Computed values

GeGaBiSe in P3m1, #156, on the lattice of GeGaSbSe | rev-vdW-DF2 | bulk modulus 38 GPa
MgLa$_2$C$_2$ in I4/mmm, #139 | MACE-MPA-0 (machine-learned potential) | volume 21.0 Å³ per atom